Calculated properties

sodium bromide (100)/Ba2ZrO4 (001) by r2SCAN+rVV10 → work of separation 0.695 J m⁻², shortest nearest-neighbor distance across the interface 2.48 Å, interfacial dipole energy 1.99 eV
P2/c Lu2WO6(001) on Fd-3m Ca2Nb2O7(110) by r2SCAN+rVV10 → work of separation 1.43 J m⁻², shortest nearest-neighbor distance across the interface 1.85 Å, interfacial dipole energy 0.331 eV
Fm-3m LiBr(110) on R3m BaTiO3(11-20), fit 2 by r2SCAN+rVV10 → work of separation 1.23 J m⁻², shortest nearest-neighbor distance across the interface 1.79 Å, interfacial dipole energy -0.0453 eV
Pnma Ca2Si(001) on Fm-3m NaH(100) by r2SCAN+rVV10 → work of separation 0.448 J m⁻², shortest nearest-neighbor distance across the interface 2.34 Å, interfacial dipole energy 1.07 eV